Calculated properties

Task: estimate the RPBE ΔSCF on r²SCAN+rVV10 geometries result for a Zn atom (in C2H5Zn; bonded to C, and to 3 Ru of the surface) of the adsorbed product of the step ZnEt2 → ZnEt* + Et* on adsorbate-free Ru (0001) facet (adsorbate coverage of 0.99 per nm²) (remark: not checked against measurements; the product may have lower forms).
Answer: core-level Zn 2p3/2 binding-energy shift (relative to Zn bonded to 2 C in gaseous ZnEt2, after adding the adsorbate-free surface's work function) -2.54 eV

Q: What does r²SCAN ΔSCF on HSE06 geometries give for an O atom (bonded to 2 Si at 1.62 to 1.63 Å with an angle of 148°; 3.0 Å from the defect's centre; 1.1 Å into the amorphous SiO2 from the interface) at a Si dangling bond (backed by three Si, a model of the Pb1 centre) with added F (charge 0; 0.2 Å into the Si from the interface) in a stack of model 3 of the SiO2/Si(001) interface (remark: atoms' shifts narrowly missed their lab check; one small model of the interface)?
A: The core-level shift (CLS) of O 1s from its mean binding energy inside the pristine (defect-free) amorphous SiO2 is -0.73 eV.